{"compound": "C10H10At2N2Pd", "space_group": "C2/m", "method": "mBEEF", "remark": "doubtful: it includes the strain energy of another functional's geometry", "E_form [eV per atom]": -0.1}
{"compound": "FeMn2Te4", "space_group": "C2/m", "method": "PBEsol", "E_form [eV per atom]": -0.1}
{"compound": "LaNi4Co", "space_group": "Cmmm", "method": "PBEsol", "E_form [eV per atom]": -0.2, "experimental value": "LaNi4Co (CaCu5 type, P6/mmm): formation enthalpy -147.3 kJ/mol, or -0.2544 eV/atom (298 K)"}
{"compound": "HfWSnS6", "space_group": "R-3", "method": "r2SCAN+rVV10", "E_form [eV per atom]": -0.9}
{"compound": "Hf2Te3SCl4", "space_group": "Cm", "method": "r2SCAN-L", "remark": "doubtful: it includes the strain energy of another functional's geometry", "E_form [eV per atom]": -1.3}
{"compound": "Mn7Fe2O6", "space_group": "C2/m", "method": "r2SCAN", "E_form [eV per atom]": -1.3}
{"compound": "LiSbS2", "space_group": "Pnma", "method": "LDA", "remark": "doubtful: it includes the strain energy of another functional's geometry", "E_form [eV per atom]": -0.8}
{"compound": "SrInAs", "space_group": "P-6m2", "method": "TM", "E_form [eV per atom]": -0.6}
{"compound": "Ba4Ga", "space_group": "I4/m", "method": "r2SCAN", "E_form [eV per atom]": -0.2}
{"compound": "CsBrF2", "space_group": "R-3m", "method": "HSE06", "E_form [eV per atom]": -1.8}
{"compound": "InAl3BAs5", "space_group": "R3m", "method": "HSE06", "remark": "doubtful: it includes the strain energy of another functional's geometry", "E_form [eV per atom]": -0.3}
{"compound": "LaCoIn4", "space_group": "Cmcm", "method": "LDA", "remark": "doubtful: it includes the strain energy of another functional's geometry", "E_form [eV per atom]": -0.4}
{"compound": "Zr3Ir2RhIn3", "space_group": "P-62m", "method": "r2SCAN", "E_form [eV per atom]": -0.8}
{"compound": "NpN2", "space_group": "Fm-3m", "method": "LDA", "E_form [eV per atom]": -1.2}
{"compound": "Ca3Ni7SiGe", "space_group": "R-3m", "system": "R-3m ordered phase, 0% dissimilar pairs", "method": "r2SCAN", "E_form [eV per atom]": -0.3}
{"compound": "NaInAs", "space_group": "C2/m", "method": "PBEsol", "E_form [eV per atom]": -0.3}
{"compound": "HfZr2N3", "space_group": "P21/m", "method": "MACE-MPA-0 (machine-learned potential)", "E_form [eV per atom]": -1.8}
{"compound": "CaPb2O5", "space_group": "C2/c", "method": "WC", "remark": "doubtful: it includes the strain energy of another functional's geometry", "E_form [eV per atom]": -1.4}
{"compound": "CoNi3PtGe", "space_group": "P3m1", "method": "r2SCAN", "remark": "doubtful: it includes the strain energy of another functional's geometry", "E_form [eV per atom]": -0.1}
{"compound": "Mg3Pt2Sn2", "space_group": "R-3m", "method": "optB88-vdW", "remark": "doubtful: it includes the strain energy of another functional's geometry", "E_form [eV per atom]": -0.6}
{"compound": "MgZnO2", "space_group": "P3m1", "method": "SevenNet-0 (machine-learned potential)", "E_form [eV per atom]": -2.1}
{"compound": "Ir5Ga3", "space_group": "Cmmm", "method": "MS0", "remark": "doubtful: it includes the strain energy of another functional's geometry", "E_form [eV per atom]": -0.2}
{"compound": "Li3MgPd4Zn4", "space_group": "Cm", "method": "PBEsol", "E_form [eV per atom]": -0.5}
{"compound": "Al6N3As2Sb", "space_group": "Cm", "method": "PBEsol", "E_form [eV per atom]": -0.6}